{"compound": "Sn4Sb2P", "space_group": "R-3m", "system": "(0001) surface", "method": "r2SCAN+rVV10", "workfunction [eV]": 4.72}
{"compound": "scheelite-type CaSeO4", "method": "DFT (r2SCAN)", "(001) surface energy (lowest-energy termination) [J/m^2]": 0.496}
{"compound": "LaCuZnP2", "space_group": "P3m1", "system": "elements: metals", "method": "DFT (r2SCAN)", "formation energy of the most stable exchange antisite pair [eV]": -0.01}
{"compound": "Er2Ni2In", "space_group": "P4/mbm", "method": "DFT (r2SCAN)", "elastic shear modulus [GPa]": 42, "Young's modulus [GPa]": 109}
{"compound": "Ag2PdF4", "space_group": "I4/mmm", "method": "r2SCAN+rVV10", "ρ [g/cm³]": 6.49, "decomposition energy (negative if stable) [meV per atom]": 45, "cohesive energy [eV/atom]": 3.29}
{"compound": "MgCdZn2S4", "space_group": "Pc", "method": "DD-RSH-CAM with spin-orbit coupling", "calculated band gap [eV]": 4.03}
{"compound": "ZrAl4C4", "space_group": "P-3m1", "method": "DFT (PBEsol)", "elastic shear modulus [GPa]": 121, "Young's modulus [GPa]": 297}
{"compound": "Bi12In3WO28", "space_group": "P1", "system": "(11-1)-oriented surface", "method": "DFT (r2SCAN)", "remark": "may be polar", "surface energy per unit area [J/m^2]": 0.59}
{"compound": "Pd5B2", "space_group": "C2/c", "system": "(11-1)-oriented surface", "method": "DFT (r2SCAN)", "E_ad (intact H2O, r2SCAN) [eV]": -0.51}
{"compound": "Cs2NaVO4", "space_group": "P2_1/m", "system": "(100)-oriented surface", "method": "r2SCAN+rVV10", "semi-local DFT ionization potential (IP) [eV]": 4.90, "depth of the conduction band minimum below the vacuum level in semilocal DFT [eV]": 0.54}
{"compound": "AgAlP2Se6", "space_group": "C2", "method": "r2SCAN+rVV10", "magnetic moment per atom [Bohr magnetons per atom]": 0.00}
{"compound": "CdCrO4", "space_group": "I4_1/a", "system": "(001)-oriented surface, nonmagnetic calculation", "method": "DFT (r2SCAN)", "surface energy per unit area [J/m^2]": 0.40}
{"compound": "Fe7Ni5", "space_group": "Cmmm", "system": "H in an interstitial position", "method": "DFT (r2SCAN)", "binding energy of an extra hydrogen atom to the host lattice [eV]": -0.18, "change in cell volume induced by one extra hydrogen atom [Å³]": 2.2, "net spin moment change of the simulation cell after inserting one hydrogen atom [μ_B]": -0.34, "decrease in total magnetic moment on adding one H atom [μ_B]": 0.34}
{"compound": "MgSnAsP", "space_group": "I212121", "system": "Ge on As's site", "method": "r2SCAN+rVV10, against HSE06's band edges", "donor ionisation energy (E_C − E_D) [eV]": 1.58, "acceptor ionization energy [eV]": 0.79, "energy separation between the deepest defect level and the nearest band edge [eV]": 0.79}
{"compound": "MoSb2Se", "space_group": "P2_1/c", "method": "r2SCAN+rVV10", "ρ [g/cm³]": 7.00, "decomposition energy (negative if stable) [meV per atom]": -22, "cohesive energy [eV/atom]": 3.89, "DOS(E_F) [per eV per atom]": 0.21}
{"compound": "HfZrC2", "space_group": "R-3m", "system": "neutral C vacancy", "method": "DFT (r2SCAN)", "M_tot(with vacancy) − M_tot(pristine) [μ_B]": 0.00}
{"compound": "scheelite LuVO4", "method": "r2SCAN+rVV10", "heat of formation [eV/atom]": -3.29}
{"compound": "Zr4TaN4", "space_group": "I4/m", "method": "r2SCAN+rVV10", "elastic shear modulus [GPa]": 146, "Young's modulus [GPa]": 366}
{"compound": "ZnSb2F8", "space_group": "C2/m", "method": "DFT (r2SCAN)", "heat of formation [eV/atom]": -2.48}
{"compound": "Zr2TaTe6", "space_group": "C2/m", "method": "DFT (r2SCAN)", "elastic shear modulus [GPa]": 16, "Young's modulus [GPa]": 38}
{"compound": "HfSbH", "space_group": "P-6m2", "method": "hybrid DFT (HSE06)", "HSE06 bulk modulus [GPa]": 120, "HSE06 shear modulus G [GPa]": 88, "HSE06 Young's modulus [GPa]": 213}
{"compound": "Y3Zn3Al2", "space_group": "Cmcm", "method": "DFT (r2SCAN)", "remark": "the magnetic order is undecided", "maximum atomic magnetic moment μ_max [μ_B]": 0.07, "volume magnetization μ_0M [T]": 0.03, "absolute value of the spin polarization at E_F [%]": 35}
{"compound": "Sr3Al3Ge2SbO14", "space_group": "P321", "method": "hybrid DFT (HSE06)", "calculated E_g^dir [eV]": 5.55}
{"compound": "Ca2Pd4Ga3", "space_group": "Cmce", "method": "DFT (r2SCAN)", "elastic shear modulus [GPa]": 34, "Young's modulus [GPa]": 91}